DFT results

| crystal | symmetry | system | observed | functional | remark | result |
|---|---|---|---|---|---|---|
| C3Hf3N2Nb2 | I4/mmm | (1 1 0) surface, 9.0 Å slab | - | LDA | doubtful: it includes the strain energy of another functional's geometry | specific surface energy 2.0 J/m² |
| Ge2Sc2Te5 | Cm | (0 1 0) surface, 8.8 Å slab | - | r2SCAN | - | specific surface energy 0.3 J/m² |
| Ag9Cu3Sn4 | Pm | neutral hydrogen interstitial, 32 atoms per supercell | - | r2SCAN | - | max. displacement of host atoms 0.181 Å |
| CLa3Sb | Pm-3m | strontium incorporated on the lanthanum sublattice, 1/24 substitution | - | r2SCAN | - | substitutional energy 0.4 eV |
| rutile-type iridium dioxide | - | cobalt incorporated on the iridium sublattice, dopant: Co, 25% | - | TM | - | DOS within ~0.4 eV of EF 0.485 states/eV per atom |
| GaRu4Y5 | P4/mmm | - | - | HSE06 | - | DOS within ~0.4 eV of EF 0.469 states/eV per atom |
| B1 aluminum nitride | - | arsenic incorporated on the nitrogen sublattice, 1/27 substitution | - | r2SCAN | - | lattice parameter a 4.091 Å; ⟨d⟩ from the doped site to its 6 NNs 2.229 Å; ΔV/V (per-atom volumes) 4.320 % |
| PdSiSr | P213 | - | - | PBEsol | - | DOS within ~0.4 eV of EF 0.318 states/eV per atom |
| BiGeTe3 | P-31m | atomically thin sheet, 1-layer-thick film | - | r²SCAN+D3(BJ) | - | formation enthalpy -0.1 eV/atom |
| Sc2Co2Si | P-1 | neutral Si vacancy, 30-atom cell, from the pure elements | - | PET-OMat-S (machine-learned potential) | - | defect formation enthalpy ΔHf 3.5 eV |
| Mg2ZnSnSe4 | I-42m | - | - | HSE06 | - | formation enthalpy -0.9 eV/atom |
| alpha-yttrium dicarbide | - | molybdenum incorporated on the yttrium sublattice, 1/16 substitution | - | r²SCAN+SOC | - | DOS within ~0.4 eV of EF 0.243 states/eV per atom |
| Ag2Sr2Y | P4/mbm | gold incorporated on the silver sublattice, 1/12 substitution | - | r2SCAN | - | lattice parameter a 8.157 Å; unit-cell edge length c 4.705 Å; ⟨d⟩ from the doped site to its 9 NNs 3.258 Å; ΔV/V (per-atom volumes) -0.468 % |
| Ba3Sn2 | P43212 | (1 0 0) surface, 6.5 Å slab | - | r2SCAN | - | average nearest-neighbor distance ⟨dNN⟩ 3.232 Å; separation of the film's two opposite outermost atomic planes 5.884 Å; closest atom–atom distance 2.912 Å |
| MoW3 | P4/mmm | - | - | M11-L | - | DOS within ~0.4 eV of EF 0.364 states/eV per atom |
| Cd2HgSeTe2 | Cmc21 | (0 1 0) surface, 7.8 Å slab | - | PBEsol | - | ionization potential (IP) 5.3 eV |
| 2H-CuO2Sc | P63/mmc | iridium incorporated on the scandium sublattice, 1/8 substitution | undoped CuO2Sc (phase not stated): optical gap = 3.3 eV | MS-PBEl | - | theoretical largest energy gap near the Fermi level 2.051 eV; theoretical highest occupied to lowest unoccupied eigenvalue gap 2.051 eV |
| AgMnSe2 | P-3m1 | (10-10) surface, 9.8 Å slab | - | PBEsol | - | DOS within ~0.2 eV of EF 0.360 states/eV per atom; spin polarization near the Fermi level 92.11 %; highest spin moment of any atom 3.936 μ_B |
| α-lead(IV) oxide | - | fluorine incorporated on the oxygen sublattice, 1/16 substitution | - | LDA | - | theoretical highest occupied to lowest unoccupied eigenvalue gap 0.000 eV |
| Al5As4GaSb2 | P2 | neutral gallium-on-arsenic antisite (site 1 of 3), 24-atom supercell, elemental reference states | - | r²SCAN+D4 | doubtful | defect formation enthalpy ΔHf 2.5 eV |
| MgPtZr2 | P4mm | - | - | HSE06 | - | DOS within ~0.2 eV of EF 0.408 states/eV per atom; Fermi velocity averaged over the Fermi surface 5.869 10⁵ m/s |
| ScTi3 | Pmmn | (001) surface, 5.2 Å film | - | LDA | - | DOS within ~0.2 eV of EF 2.217 states/eV per atom |
| AsCd2Ge2P3 | C2 | - | - | PET-OMat-S+D3(BJ) (machine-learned potential) | - | V/N 23 Å³/atom |
| CdMg2N2 | I4/mmm | - | - | r²SCAN+rVV10 | - | DOS within ~0.2 eV of EF 0.158 states/eV per atom |